Calculated properties

At the r2SCAN meta-GGA level, rhombohedral Ca1 F6 Tc1 [R-3] shows an energy per atom referenced to the P312 structure of -9.02 meV/atom.